DFT results

| Compound | Symmetry | Functional | Remark | ΔH_mix relative to HfSHBr (R3m) and HfTeHBr (R3m) [meV atom⁻¹] |
|---|---|---|---|---|
| Hf4TeS3H4Br4 | #160 | DFT-LDA | doubtful: it includes the strain energy of another functional's geometry | 4.063 |